{"formula": "m-hafnium(IV) oxide", "case": "nearest-neighbor La(Hf)–H(i) pair, total magnetic moment 2 μB for q = +2 and 1 μB for q = +1", "xc": "hybrid DFT (HSE06)", "remark": "the same atoms are lower as another defect; from an extrapolated curve; such values missed their lab check", "reorganisation energy λ for q = +2, starting at the q = +1 equilibrium geometry [eV]": 1.05, "S_HR in charge state +2, from the geometry of charge state +1": 34}
{"formula": "β-trisilicon tetranitride", "sg": "P63/m, #176", "case": "Sn(Si) center, total magnetic moment 0 μB for q = 0 and 1 μB for q = -1", "xc": "hybrid DFT (HSE06)", "remark": "one charge is never the lowest (negative U); such values missed their lab check", "reorganisation energy λ for q = 0, starting at the q = -1 equilibrium geometry [eV]": 1.71, "S_HR in charge state 0, from the geometry of charge state -1": 63, "energy of the effective phonon mode at charge 0, 1D configuration coordinate for the 0/-1 transition [meV]": 24, "reorganisation energy λ for q = -1, starting at the q = 0 equilibrium geometry [eV]": 0.98, "S_HR in charge state -1, from the geometry of charge state 0": 32, "energy of the effective phonon mode at charge -1, 1D configuration coordinate for the 0/-1 transition [meV]": 25}